Calculated properties

r²SCAN+rVV10 predicts that AlMn₃MoAs₄ in Pm, No. 6 (remark: the magnetic order is undecided) has a largest atomic moment of 3.78 μB, a magnetisation of 0.84 T, a size of the spin polarisation at Fermi level of 12 % and a lead of parallel spins over the best other order of 0.0 meV per magnetic atom.